DFT results

| Formula | Space group | Method | Result |
|---|---|---|---|
| La7PtRh4 | Cm, monoclinic | r²SCAN | Fermi-level density of states 0.67 per eV per atom |
| Ge6La11Ni4 | C2/m, monoclinic | r²SCAN | bulk modulus 59 GPa |
| Al3Hf12Ti | P4/mmm, tetragonal | r²SCAN | imaginary part of the interband dielectric function at 3 eV 13; imaginary part of the interband dielectric function at 5 eV 7.9 |
| NaScCr2O8·2H2O | C2/c, monoclinic | r²SCAN | 3d-projected electron count per Sc site in the occupied bands 1.1; mean energy of the filled scandium 3d states measured from the valence band edge -2.84 eV; 3d-projected electron count per Cr site in the occupied bands 3.9; mean energy of the filled chromium 3d states measured from the valence band edge -3.45 eV; 2p-projected electron count per O site in the occupied bands 4.8; mean energy of the filled oxygen 2p states measured from the valence band edge -2.12 eV |
| AcK2LaTe4 | P2/m, monoclinic | r²SCAN+rVV10 | bulk/shear modulus ratio 1.65; longitudinal acoustic velocity 3.15 km/s; shear sound velocity 1.83 km/s; mean acoustic wave velocity 2.03 km/s; Debye temperature θD 177 K; κL,min 0.33 W m⁻¹ K⁻¹ |
| Y2ZrInC | P4/mmm | r²SCAN | 4d-projected electron count per Y site in the occupied bands 2.0; occupied Y 4d band center relative to the Fermi level -2.24 eV; 4d-projected electron count per Zr site in the occupied bands 2.8; occupied Zr 4d band center relative to the Fermi level -2.00 eV; 5s-projected electron count per In site in the occupied bands 1.2; occupied In 5s band center relative to the Fermi level -5.81 eV |
| AsH2Rb | Pmmn, orthorhombic | r²SCAN | avg. Bader vol. (Rb) 31.4 Å³; avg. Bader vol. (As) 43.1 Å³; avg. Bader vol. (H) 11.1 Å³ |
| F5ORb2Ta | I4mm, tetragonal | HSE06 | computed minimum direct energy gap 7.13 eV; computed Eg (with SOC) 7.08 eV; computed direct band gap with SOC 7.08 eV |
| Ag2AuF8Tl | P-1, triclinic | r²SCAN | E_above_hull 32 meV per atom; cohesion energy 3.01 eV/atom; ρ_calc 7.13 g cm⁻³; formation energy per atom including spin-orbit coupling -1.483 eV/atom |
| Sr4YZn5 | P4/mmm, tetragonal | r²SCAN | L* (CIELAB colour) 79; CIE a* 1; CIE b* -1; CIE 1976 a,b chroma 1 |
| Ru3Ta | Imm2, orthorhombic | r²SCAN | principal EFG component Vzz at the Ta site 7.13 ×10²¹ V/m²; (Vxx − Vyy)/Vzz at the Ta site 0.82; absolute value of the nuclear quadrupole coupling constant of tantalum 547 MHz; max. NQR freq. (Ta) 109 MHz |
| MoNiPt2 | Pmmn, orthorhombic | r²SCAN | 4d-projected electron count per Mo site in the occupied bands 5.2; occupied Mo 4d band center relative to the Fermi level -3.48 eV; 3d-projected electron count per Ni site in the occupied bands 8.8; occupied Ni 3d band center relative to the Fermi level -1.89 eV; 5d-projected electron count per Pt site in the occupied bands 8.8; occupied Pt 5d band center relative to the Fermi level -4.35 eV |
| Ag3ScTe6Y2 | C2/m, monoclinic | r²SCAN+rVV10 | bulk modulus 51 GPa |
| ZrTaC2 | R-3m | r²SCAN | mean Bader charge on zirconium atoms 1.96 e; mean Bader charge on tantalum atoms 2.04 e; mean Bader charge on carbon atoms -2.00 e |
| Ir3Pt3Zr2 | Pmmm, orthorhombic | r²SCAN | bulk modulus 267 GPa |
| BaGa2Te4 | P4/nbm, tetragonal | r²SCAN+rVV10 | mean atomic volume 34.7 Å³ per atom |